First-principles data

Crystal; Case; Theory; Remark; IIR per cell (in-plane, x + y) [km/mol]
otherwise H-terminated Si(110); band of the bend of SiH bonded to three Si (2 modes per cell) at the reacting site after the step SiH3* → SiH* + H2(g) (at two bonded surface atoms (Ge-SiH3 and Ge-H)), in-plane cell area of 1.3 nm²; PBEsol; "not checked against measurements; the product may have lower forms; rough, from few k-points"; 350